DFT results

* non-crystalline In-Ga oxide of metal composition In:Ga = 1:2, H atom (of a hydroxyl; nearest O at 0.998 and 1.56 Å; its O has In at 2.14 Å (which has 5 O), In at 2.30 Å (5 O), Ga at 2.34 Å (6 O)) at interstitial H (charge -1; as a hydroxyl; nearest metals In at 2.5 Å, In at 2.5 Å, In at 2.5 Å, Ga at 2.9 Å and Ga at 3.1 Å): r2SCAN (remark: such values missed their lab check, which had only other elements; a learned potential made the glass; metals trap two of the electrons, and in HSE06 such forms are almost never as stable as charge +1; includes a lasting rearrangement of the glass) ²H C_Q 0.186 MHz, quadrupolar asymmetry parameter ηQ 0.11
* non-crystalline In–Ga–Zn oxide with [In]:[Ga]:[Zn] = 3:1:1, H atom (neighbours Zn at 1.70 Å (which has 3 O), Zn at 1.81 Å (3 O), In at 2.17 Å (5 O); nearest O at 2.57 and 2.86 Å) at an O vacancy holding one H (charge -1; as H on metal; the missing O was bonded to 2 In and 2 Zn; nearest metals Zn at 1.8 Å, Zn at 1.9 Å, In at 2.1 Å, In at 2.6 Å and Zn at 3.7 Å): LAK on r2SCAN geometries (remark: such values missed their lab check, which had only other elements; a learned potential made the glass; it may ionize in a larger cell; metals trap two of the electrons, and in HSE06 such forms are almost never as stable as charge +1) ²H C_Q 0.047 MHz, quadrupolar asymmetry parameter ηQ 0.85